Calculated properties

Q: What does BEEF-vdW give for Ta_Ca in CaMgSn6 (space group P4/mmm, #123) (1/4 substitution)?
A: The density of states within about 0.4 eV of the Fermi energy is 0.473 states/eV per atom.

Task: estimate the PBEsol result for MgZrGa6 (space group P4/mmm, #123).
Answer: density of states within about 0.4 eV of the Fermi energy 0.363 states/eV per atom